Calculated properties

At the r2SCAN-D4//ωB97X-D3(BJ) level, gaseous Ti(OMe)4 (name: tetramethoxotitanium) (remark: not checked against measurements) shows a vertical ionization energy of 8.82 eV, an adiabatic ionization energy of 8.56 eV, an adiabatic electron affinity of 0.04 eV and an anion vertical detachment energy of 0.73 eV. According to ωB97X-D3(BJ), gaseous OsOF3⁻ (singlet, anion of: trifluorooxoosmium) has a Hirshfeld charge on the Os atom of 0.28 e, a Hirshfeld charge on the O atom of -0.28 e, a least positive Hirshfeld charge on one F atom of -0.36 e and a most positive Hirshfeld charge on one F atom of -0.29 e. At the DFT (LDA) level, t-Hf$_{0.5}$Zr$_{0.5}$O$_2$:Y (P42/nmc) with 12.5% Y on the cation sublattice and 3.12% charge-compensating V_O on the O sublattice (fully relaxed Hf$_{14}$Zr$_{14}$Y$_4$O$_{62}$ supercell, one special quasi-random structure) shows a shortest edge of the pseudocubic cell of 5.056 Å, a middle edge of the pseudocubic cell of 5.060 Å and a longest edge of the pseudocubic cell of 5.083 Å. At the CCSD(T)//ωB97X-D3(BJ) level, F⁻ production by DEA to gas-phase YOF with YO as the neutral fragment (remark: not checked against measurements) shows a thermochemical threshold energy at 0 K of 2.53 eV. According to DFT-r2SCAN, an O atom (bonded to 3 Ga; 3.82 Å from the defect) at interstitial H (charge +1; as a hydroxyl; nearest metals Ga at 2.4 Å, Ga at 2.5 Å, Ga at 2.6 Å, Ga at 2.6 Å and Ga at 2.7 Å) in a-Ga$_2$O$_3$ (remark: not checked against measurements; a learned potential made the glass; without the cell's charged background, about 0.2 eV higher per unit of positive charge; with the core hole its sign may differ) has an initial-state O 1s binding-energy shift (relative to its element's mean in the defect-free film) of 0.17 eV and an initial-state O 1s binding-energy shift (relative to the same atom without the defect) of 0.12 eV. At the DFT-HSE06 level, P21/c Hf$_{0.5}$Zr$_{0.5}$O$_2$ co-doped with 3.12% Y on the cation sublattice and 1.56% H on the anion sublattice (fully relaxed Zr$_{16}$Hf$_{15}$YO$_{63}$H supercell, one special quasi-random structure) (remark: not checked against measurements) shows a calculated band gap (counting any defect levels) of 5.49 eV. At the LAK with a full core hole on r2SCAN geometries level, an O atom (neighbours Zn at 2.06 Å (which has 4 O), In at 2.08 Å (5 O), In at 2.16 Å (6 O), In at 2.41 Å (6 O)) in amorphous InGaZnO4 (defect-free, quenched sample 1, 1 eV broadening, energy scale calibrated to ZnO's measured peak) (remark: not checked against measurements; a learned potential made the glass) shows a peak cross-section of the O K-edge absorption (1st of 2 peaks) of 1.03 Mb and a peak cross-section of the O K-edge absorption (2nd of 2 peaks) of 0.73 Mb. At the rev-vdW-DF2//r2SCAN+rVV10 level, the reaction Ta(NMe2)5 → Ta(NMe2)4* + NMe2* (Ta(NMe2)5 = pentakis(dimethylamido)tantalum) on bare Mo(110) slab (simulation cell cross-section 1.12 nm²) (remark: r2SCAN+rVV10 missed its lab check on barriers; the saddle covers only part of the step) shows a transition-state energy (relative to the separated reactants) of -0.88 eV. At the PBE0-D3(BJ)//ωB97X-D3(BJ) level, the gas-phase dissociative electron attachment e⁻ + iPr-fmd → (CH3)2CHNCH⁻ + NiPr (parent molecule: the neutral radical of the N,N'-diisopropylformamidinato ligand) (remark: not checked against measurements) shows a thermochemical threshold energy at 0 K of 3.18 eV. At the optB88-vdW//rev-vdW-DF2 level, the reaction of adsorbed SiF with adsorbed H to form adsorbed HF and adsorbed Si on iridium (211) (remark: the same calculation in rev-vdW-DF2 missed its lab check) shows an activation barrier from the separately adsorbed reactants of 2.18 eV. At the DFT-r2SCAN level, polar orthorhombic (Pca21) HfO2 with Ca on 3.12% of the cation sites and compensating vacancies on 1.56% of the O sites ((111) film at +3% biaxial strain, one quasi-random Hf31CaO63 cell, uniform polarization reversal with the polar and spacer layers swapping roles) (remark: not checked against measurements; another path to the same state is lower) shows a switching barrier of 29.3 meV per formula unit. According to PBE0-D3(BJ)//ωB97X-D3(BJ), the electron-induced loss of a singly charged bromine cation from gas-phase InH$_2$Br leaving neutral InH$_2$ and 2 free electrons (remark: not checked against measurements) has a thermochemical threshold energy at 0 K of 15.40 eV.